DFT results

Q: What does GGA-PBE give for Al₂O₆SnSr (space group #123)?
A: The density of states N(E) averaged over approximately E_F ± 0.2 eV is 0.237 states/eV per atom.

Q: What does MACE-MPA-0 (machine-learned potential) give for AgFeInPd (space group #216)?
A: The E_f is 0.0 eV/atom.

Task: estimate the GGA-PBE result for Ag₂CoNi (space group #25) (at 12 GPa).
Answer: total magnetic moment per atom 0.5 μB/atom

Task: estimate the GFN1-xTB (tight binding) result for CoNb₃S₆ (space group #182) (-3% biaxial strain in the (0001) plane).
Answer: calculated band-gap energy 0.0 eV
Measurements on unstrained CoNb3S6 (P6322) find a band gap of 0 eV (metallic, no gap).

Q: What does GGA-PBE give for Nd2MnAs2 (space group Cmcm)?
A: The lattice parameter along the a axis is 4.300 Å, the lattice parameter b is 7.472 Å and the c lattice constant is 14.81 Å.

Task: estimate the DFT-LDA result for GeN₂OSi (space group #8) (-0.5% uniaxial strain along [100]) (remark: doubtful).
Answer: hole effective mass (harmonic mean over directions) 2.916 m0

Task: estimate the PBE+D4 result for SSe₂TeZn₄ (space group #6) (+1.5% biaxial strain in the (010) plane).
Answer: hole effective mass (harmonic mean over directions) 0.232 m0

Q: What does optB88-vdW give for Au₂GeS₃ (space group #9)?
A: The cell volume per atom is 23 Å3/atom.